| Formula | Case | Functional | Remark | Vacuum work function [eV] |
|---|---|---|---|---|
| PdBr2 | sheet | rSCAN | - | 5.56 |
| vanadium(IV) telluride (VTe₂) | 2D sheet, +1.5% uniaxial strain in its plane, at right angles to a shortest lattice vector | PBE | - | 4.60 |
| HfMoTe₄ | 2D sheet, on the lattice of TiMoTe4 | PBEsol | - | 4.75 |
| CoPd5Br2 | sheet | HSE06 | doubtful: this k-mesh is coarse for a metal | 5.44 |
| V₃S₂Se₄ | 2D sheet | LDA | doubtful | 5.22 |
| NbWMoS6 | sheet | PBE | - | 5.82 |
| Mo2ReS3Se3 | sheet, +1.5% biaxial strain in its plane | LDA+SOC | doubtful | 4.56 |
| ordered W₀.₅Mo₀.₅Te₂ | 2D sheet | PBEsol | - | 4.47 |
| SnZrTe₄ | 2D sheet, +3% biaxial strain in its plane | PBE+rVV10L | - | 5.47 |
| TiSeTe | sheet | PBEsol | doubtful | 5.06 |
| vanadium(IV) oxide (VO₂) | 2D sheet | PBE+U | - | 8.23 |
| ReSSe | 2D sheet | WC | doubtful | 4.29 |
| molybdenum(IV) telluride (MoTe₂) | 2D sheet, -2% uniaxial strain in its plane, at right angles to a shortest lattice vector | PBE | - | 4.55 |
| Zn₂In₂S₅ | 2D sheet | LDA | doubtful | 4.03 |
| TiSSe | 2D sheet | WC | doubtful | 5.49 |
| triniobium octachloride (Nb₃Cl₈) | 2D sheet | PBE | - | 4.42 |